Simulation summary

[RPBE on r²SCAN geometries] TaC [No. 225], silver replacing tantalum (AgTa), rich limits from the elemental reference phases or the onset of spontaneous vacancy formation, neglecting secondary compound phases (remark: not checked against measurements): solution energy (Ta-rich, Ag from bulk Ag) = 4.68 eV, solution energy (C-rich, Ag from bulk Ag) = 4.26 eV
[r²SCAN] GaAs [F-43m], in shear on (001) along [110], other stresses relaxed: volume change (at 1.4% shear strain) = 0.0 %, volume change (at 3.5% shear strain) = 0.0 %, volume change (at 7% shear strain) = 0.1 %, volume change (at 10.5% shear strain) = 0.3 %, volume change (at 14% shear strain) = 0.4 %, volume change (at 17.5% shear strain) = 0.7 %